{"formula": "Al diffusion along the coincidence interface of Mo(110) with Ta-terminated WC-type TaN(0001)", "case": "surface cell ratio 15:14, misorientation 0.4°, ε1 = 1.4% and ε2 = -0.7% in TaN", "xc": "RPBE", "remark": "the same calculation in r2SCAN missed its lab check; an idealized interface", "excess energy of Al on a substitutional site over the most favorable Al configuration there [eV]": 0.00, "energy of substitutional Al paired with an Mo-site vacancy, relative to the lowest-energy Al state there [eV]": 2.53}